Calculated properties

N4Nd3Pu [P2/c] by hybrid DFT (HSE06) (remark: 4f levels left out) → calculated band gap 0.00 eV
CaCd(OH)2Cl2 [P3m1] by r2SCAN+rVV10 → calculated band gap 3.95 eV
CaMnO8P2 [C2/m] by hybrid DFT (HSE06) → calculated band gap 3.09 eV
Ag3Ba2Ga4Mg [P-4m2] by DFT (r2SCAN) → calculated band gap 0.00 eV
C22H16CuN10O6 [P-1] by hybrid DFT (HSE06) → calculated band gap 3.07 eV
Ca6RuN5 [Cmcm] by DFT (r2SCAN) → calculated band gap 0.66 eV
BaF10Zr2 [C2/c] by hybrid DFT (HSE06) → calculated band gap 8.30 eV
CTe3Zr3 [P2_1/m] by hybrid DFT (HSE06) → calculated band gap 0.00 eV
AsCsZn [P-6m2] by r2SCAN+rVV10 → calculated band gap 0.78 eV
Ca2K2NpO6 [C2/m] by r2SCAN+U → calculated band gap 3.07 eV
Rh7Y3Zn2 [R-3m] by DFT (r2SCAN) → calculated band gap 0.00 eV
CaS6Y5 [C2/m] by DFT (r2SCAN) → calculated band gap 0.00 eV
CGeNaO7P [P2_1/m] by hybrid DFT (HSE06) → calculated band gap 6.38 eV
Pd3PtTe [C2/m] by hybrid DFT (HSE06) → calculated band gap 0.00 eV
NiPdO3 [C2/c] by hybrid DFT (HSE06) → calculated band gap 1.71 eV
Al9Fe3La [C2/m] by DFT (r2SCAN) → calculated band gap 0.00 eV